DFT results

BaSr2CrF8 (space group P-1) by r2SCAN+U → hole eff. mass (2° from a) 9.0 m_0
DyPtSn (space group P6̄2m) by r²SCAN → intraband plasma frequency 2.95 eV, rms electron group velocity at EF 5.01 ×10⁵ m/s, product of resistivity and mean free path 29.2 ×10⁻¹⁶ Ω m², smallest intraband plasma frequency 2.31 eV, Drude plasma energy (maximum over directions) 3.94 eV, ρλ product along the best axis 16.1 ×10⁻¹⁶ Ω m²
NiAu₃Bi₈ (space group R3̄) by r2SCAN+rVV10 → absorptive part of the interband relative permittivity at 0.5 eV 67, absorptive part of the interband relative permittivity at 0.75 eV 60, absorptive part of the interband relative permittivity at 1 eV 64, absorptive part of the interband relative permittivity at 1.25 eV 50, absorptive part of the interband relative permittivity at 1.5 eV 44, absorptive part of the interband relative permittivity at 2 eV 30
Sr₄Ca₂Bi₅ (space group Ibam) by r2SCAN+rVV10 → mean Bader atomic volume of strontium 21.9 Å3, mean Bader atomic volume of calcium 15.9 Å3, mean Bader atomic volume of bismuth 52.3 Å3
Ba3Cu2O4Cl2 (space group Pmma) by r2SCAN+U → magnetic moment per atom 0.00 Bohr magnetons per atom
Tl2PbAuBr6 (space group P-1) by r2SCAN+rVV10 → E_f -0.68 eV/atom
AlTa4S8 (space group P63/mmc) by r²SCAN → Fermi-level density of states 0.25 per eV per atom
BiAl(PO₄)₂ (space group C2/m) by r²SCAN → zz component of the Bi electric-field-gradient tensor in its principal axis system -22.1 ×10²¹ V/m², quadrupole asymmetry parameter for bismuth 0.85, magnitude of the Bi quadrupole coupling constant 226 MHz, highest nuclear quadrupole resonance frequency of bismuth 35.4 MHz, zz component of the Al electric-field-gradient tensor in its principal axis system -2.91 ×10²¹ V/m², quadrupole asymmetry parameter for aluminum 0.02